DFT results

ScNi5Al4 in P4/mmm was studied in SG4, where its computed VBM–CBM gap equals 0.00 eV.

The (110) surface of Sc4Zr in I4/m (10.1 Å film) was studied in r2SCAN, where its computed VBM–CBM gap equals 0.00 eV.

CdAt2 in R-3m was studied in HSE06+D3, where its computed VBM–CBM gap equals 2.20 eV.

The (110) face of Zr3Ti2Ag in P4/mmm (8.7-Å-thick slab) was studied in HSE06, where its computed VBM–CBM gap equals 0.00 eV.

Ca3V2O8 in R-3m was studied in HSE06, where its computed VBM–CBM gap equals 5.14 eV. As measured, Ca3V2O8 (R3c) has an optical gap of 3.5 eV (fundamental absorption boundary, optical absorption).

Within GW (G₀W₀@r2SCAN), Nowotny–Juza LiMgAs is found to have a computed VBM–CBM gap of 2.17 eV.

The (100) surface of SrAg2GeSi in I4mm (4.4 Å film) was studied in PBEsol, where its computed VBM–CBM gap equals 0.00 eV.

Within BLYP, the (10-10) surface of LaIr2PdAl4 in R-3m (6.1 Å film) is found to have a computed VBM–CBM gap of 0.00 eV.

Within LDA, GeS in Amm2 is found to have a computed VBM–CBM gap of 0.00 eV. In experiments on GeS (Pnma), the band gap is 1.77 eV (298 K).

Within HSE12, a (100) film of Co2PtNi3Al6 (about 12 Å thick ({102} on the underlying tetragonal axes)) is found to have a computed VBM–CBM gap of 0.00 eV.

Within optB88-vdW, the (11-20) face of TiIrPt in P63/mmc (8.7-Å-thick slab) is found to have a computed VBM–CBM gap of 0.00 eV.

Ta3Ir5 in Pbam was studied in HSE06, where its computed VBM–CBM gap equals 0.00 eV.

Within r2SCAN, the (110) face of Ti3Zn2Ga in P4/mmm (4.0-Å-thick slab) is found to have a computed VBM–CBM gap of 0.00 eV.

The (11-20) face of VNbCSn in P-6m2 (6.3-Å-thick slab) was studied in HSE06, where its computed VBM–CBM gap equals 0.00 eV.

Within r2SCAN+rVV10, Ti4CoCu3 in I4mm is found to have a computed VBM–CBM gap of 0.00 eV.

The (101) surface of Nb4Sn3 in I4/mmm (3.5 Å film) was studied in HISS, where its computed VBM–CBM gap equals 0.00 eV.